B at the [11̄0]-tilt Σ11 (113) symmetric grain boundary in fcc Rh, interstitial solute, N/A = 8.35 nm⁻² | DFT-r2SCAN | shortest B-Rh distance: 2.09 Å | Bader charge of the B solute: 0.28 e | expansion normal to the boundary, relative to the clean one: 0.36 Å